## HfC, (001) film, thickness of about 9 Å, with substitution of the outermost Hf by Nb
DFT (PBE) results
average nearest-neighbor distance: 2.186 Å
thickness t measured between outermost atomic centres: 6.858 Å
nearest-neighbour distance from a substitution site to the rest of the slab: 2.055 Å

## As2Te3 (C2/m, No. 12), sheet, N = 2 layers
PBE+D3(BJ) results
average nearest-neighbor distance: 2.738 Å
thickness t measured between outermost atomic centres: 13.24 Å
average layer-to-layer distance: 7.040 Å

## PdNi4 (R-3m), (10-11) surface, 8.9 Å film
DFT (PBE) results
average nearest-neighbor distance: 2.442 Å
slab thickness between the outermost nuclei: 7.847 Å
shortest interatomic distance: 2.388 Å

## YAlN2 (P3m1, No. 156), (11-20) facet, d_slab = 3.4 Å
DFT (PBEsol) results
average nearest-neighbor distance: 1.913 Å
slab thickness between the outermost nuclei: 2.070 Å
shortest interatomic distance: 1.790 Å